W-Pd compound WPd$_{12}$ (Im-3, no. 204), W$_\text{Pd}^{0}$ defect, 26-atom cell by PBEsol → mean density of states in a window of roughly ±0.4 eV centred on E$_F$ 0.929 states/eV per atom
Y8C3NS4 (R-3m), neutral S vacancy (site 2 of 2), 32-atom cell by r2SCAN+SOC → mean density of states in a window of roughly ±0.4 eV centred on E$_F$ 0.213 states/eV per atom
Au-Ag-In compound Au$_8$Ag$_3$In$_2$ (Cmmm, no. 65), Al$_\text{In}$ defect, 1 in 4 by HSE06 → mean density of states in a window of roughly ±0.4 eV centred on E$_F$ 0.281 states/eV per atom
Ti-Ta-Cr compound TiTaCr$_4$ (F-43m, no. 216), Nb$_\text{Ti}$ defect, 1 in 4 by r2SCAN+rVV10 → mean density of states in a window of roughly ±0.4 eV centred on E$_F$ 0.738 states/eV per atom
beta-GaCo, Hg$_\text{Ga}$ defect, 1 in 16 by HISS → mean density of states in a window of roughly ±0.4 eV centred on E$_F$ 0.236 states/eV per atom
PdS (P63/mmc) by PBEsol → mean density of states in a window of roughly ±0.4 eV centred on E$_F$ 0.557 states/eV per atom
Hf2NbCr2C5 (R3m) by PBEsol → mean density of states in a window of roughly ±0.4 eV centred on E$_F$ 0.440 states/eV per atom, electron spin polarization in an energy window around E$_F$ 25.59 %, largest atomic spin magnetic moment 1.228 Bohr magnetons
Ni-Ag-Al compound NiAg$_4$Al$_5$ (Pm, no. 6) by HSE06 → mean density of states in a window of roughly ±0.4 eV centred on E$_F$ 0.207 states/eV per atom
Ta-Mo compound Ta$_5$Mo (P-3m1, no. 164) by r2SCAN → mean density of states in a window of roughly ±0.4 eV centred on E$_F$ 1.068 states/eV per atom
strontium gallium silicide SrGaSi (P-6m2, no. 187), Ni$_\text{Ga}$ defect, 1 in 8 by HSE06 → mean density of states in a window of roughly ±0.4 eV centred on E$_F$ 0.288 states/eV per atom
cubic Laves phase lanthanum dialuminide by r2SCAN → mean density of states in a window of roughly ±0.4 eV centred on E$_F$ 0.556 states/eV per atom
Si$_4$C$_3$Ge (Pmm2, no. 25), P$_\text{C}$ defect (site 2 of 2), 1 in 12 by r2SCAN+rVV10 → mean density of states in a window of roughly ±0.4 eV centred on E$_F$ 0.139 states/eV per atom
zirconium gallium nitride Zr$_2$GaN (P6$_3$/mmc, no. 194) by PBEsol → mean density of states in a window of roughly ±0.4 eV centred on E$_F$ 0.354 states/eV per atom
Ca-Pt-Ni compound Ca$_2$PtNi$_3$ (R-3m, no. 166), Sr$_\text{Ca}$ defect, 1 in 8 by MS-B86bl → mean density of states in a window of roughly ±0.4 eV centred on E$_F$ 0.764 states/eV per atom
Nb3Mn7FeIn (P3m1) by vdW-DF-C09 → mean density of states in a window of roughly ±0.4 eV centred on E$_F$ 1.249 states/eV per atom
cubic perovskite BaMoO3 (Pm-3m), Se substituting for Mo, 25% Se by HSE06 (remark: doubtful: the average over energy may be far from the value at the Fermi level itself, and can even change the other way) → mean density of states in a window of roughly ±0.4 eV centred on E$_F$ 0.156 states/eV per atom
Zr2PdNi3Al2 (P3m1), Sn substituting for Al (next to 3 Ni and 3 Pd), 1 in 8 by LDA → mean density of states in a window of roughly ±0.4 eV centred on E$_F$ 0.625 states/eV per atom
strontium copper arsenide Sr$_3$Cu$_4$As$_4$ (P-3m1, no. 164), Va$_\text{Cu}^{0}$ defect (3-fold site), 33-atom cell by SOGGA → mean density of states in a window of roughly ±0.4 eV centred on E$_F$ 0.426 states/eV per atom
ordered SrGa$_{1.5}$Al$_{0.5}$ (P-6m2, no. 187) by PBEsol → mean density of states in a window of roughly ±0.4 eV centred on E$_F$ 0.478 states/eV per atom
Ag-Cu-Al compound AgCuAl$_3$ (I4mm, no. 107) by SG4 (remark: doubtful) → mean density of states in a window of roughly ±0.4 eV centred on E$_F$ 0.339 states/eV per atom
La-Pd-Au compound La$_3$Pd$_2$Au$_3$ (Cmcm, no. 63) by r2SCAN+SOC → mean density of states in a window of roughly ±0.4 eV centred on E$_F$ 0.522 states/eV per atom
Zr2Ni2Sn (P42/mnm), neutral Sn vacancy, 40-atom cell by HSE06 → mean density of states in a window of roughly ±0.4 eV centred on E$_F$ 0.455 states/eV per atom
Ag3Au3Cu (Imm2) by BEEF-vdW → mean density of states in a window of roughly ±0.4 eV centred on E$_F$ 0.264 states/eV per atom
La-Ir-Al compound LaIrAl$_2$ (R3m, no. 160), In$_\text{Al}$ defect (site 2 of 2), 1 in 16 by HSE06 → mean density of states in a window of roughly ±0.4 eV centred on E$_F$ 0.566 states/eV per atom